Calculations on the orthorhombic TiCo5 (100) surface (Cmmm) (7.0 Å thick) with optB88-vdW (remark: doubtful: it includes the strain energy of another functional's geometry) yield a surface energy of 3.0 J m⁻².

With PET-OMAD-S (machine-learned potential), we obtain for trigonal Sc2AuGa3 (P3m1) an atomic volume of 18 Å3/atom.

With DFT (PBEsol), we obtain for lead at the tin position in tetragonal Pd9NiSn2 (P4/mmm) (1 out of 4) (remark: doubtful: the cells may be in different spin or electronic states, so their differences needn't come from the stated change) a total spin moment per cell of 2.165 μB.

Calculations on MgRuO4 (P21/c) with SevenNet-l3i5 (machine-learned potential) yield a compression modulus of 154 GPa.

Calculations on monoclinic InAl4As2Sb3 (Cm) with M05-2X yield a strong-absorption edge at α = 10 × 10⁴ cm⁻¹ of 4.242 eV, a 589 nm reflectivity of 22.36 %, a refractive index at 589 nm of 2.794, an imaginary refractive index (589 nm) of 0.000, a refractive index at 193 nm of 3.697 and an imaginary refractive index (193 nm) of 3.265.

With mBEEF, we obtain for the tetragonal ZrV2B2 (100) surface (I4/mmm) (10.2 Å thick) a near-Fermi-level density of states (DOS, window half-width ≈ 0.2 eV) of 0.675 states/eV per atom.

Calculations on silicon at the carbon position in hexagonal Hf4GaGeC2 (P-6m2) (1 out of 8) with r2SCAN+SOC (remark: doubtful: it includes the strain energy of another functional's geometry) yield an energy of substitution of 3.3 eV.

With HSE06 hybrid DFT, we obtain for the (001) surface of Cs2CaF4 (I4/mmm) (22.1 Å film) a calculated band gap Eg of 6.9 eV.

With DFT (PBEsol), we obtain for Cu4SnSiS6 (Cm) an atomic volume of 18 Å3/atom.

Calculations on orthorhombic Co4W2Si3Ge (Amm2) with r2SCAN meta-GGA yield a density of 10.17 g/cm3, an average nearest-neighbour interatomic distance of 2.292 Å, an a-axis lattice constant of 4.998 Å, a cell length b of 4.996 Å, a cell parameter along the c axis of 9.943 Å and an avg. distance from Si to its 5 NNs of 2.217 Å.

With DFT-LDA, we obtain for a neutral Ge interstitial in Sc2Ge2Te5 (R3m) (36-atom cell) a near-Fermi-level density of states (DOS, window half-width ≈ 0.4 eV) of 0.245 states/eV per atom.

With HSE06 hybrid DFT, we obtain for the tetragonal CuCd2InS4 (100) surface (I-42m) (5.6 Å thick) an EA of 3.5 eV.